Simulation summary

Calculations on the reaction O-La(iPrCp)2* + H2O → O-La(iPrCp)(OH)* + iPrCpH (co-reactant's ligand exchange; following O-H* + La(iPrCp)3 → O-La(iPrCp)2* + iPrCpH; the grafted La is bonded to one O and two OH of the surface) on hydroxyl-terminated hexagonal La2O3(0001) with a surface OH density of 10.0 nm⁻² (1.20 nm² slab cell) with RPBE//r²SCAN+rVV10 (remark: not checked against measurements) yield a pre-reaction adsorption energy, negative when bound of -0.17 eV, an energy of the separated products relative to the separated reactants of -0.24 eV, an E(separated products, best site found) − E(separated reactants) of -0.53 eV, an energy change from separated reactants to products still adsorbed on the surface of 0.13 eV and an energy cost of desorbing the gaseous product from the surface of -0.37 eV.